DFT results

When Si₇C₆ (No. 17) is calculated with r²SCAN, the formation enthalpy is -0.2 eV per atom. We ran PBEsol on Ba₂CoNi₃Si₄ (No. 115) and found that its bulk modulus is 66 GPa.